First-principles data

Calculations on MoO2Br2 adsorbed on Mo(321) precovered with 6.3 Br per nm² (1.11 nm² cell) with r2SCAN+rVV10//rev-vdW-DF2 (remark: the same calculation in rev-vdW-DF2 missed its lab check on clean surfaces; the layer rearranges into a higher form than its reference, and a lower one may exist; an adsorbed state may be short-lived; it may split as it lands) yield an adsorption energy relative to that on the clean surface (positive = destabilized) of 3.01 eV.